DFT results

| formula | symmetry | system | theory | dNN(B–F) at q = -1 [Å] | B displacement from the ideal lattice site, charge state -1 [Å] |
|---|---|---|---|---|---|
| rutile MgF2 | P42/mnm | B on Mg's site | DFT-r2SCAN | 1.44 | 1.47 |